Calculated properties

YAuCu4 in F-43m, No. 216 by SevenNet-l3i5 (machine-learned potential) → volume 15.1 Å³ per atom
Mn2FeNi in P4/mmm by SevenNet-0 (machine-learned potential) → volume 11.8 Å³ per atom
Al2CS in R3m, No. 160 by DFT-PBEsol → volume 15.3 Å³ per atom
CoCu in Imma, No. 74 by DFT-PBEsol → volume 11.0 Å³ per atom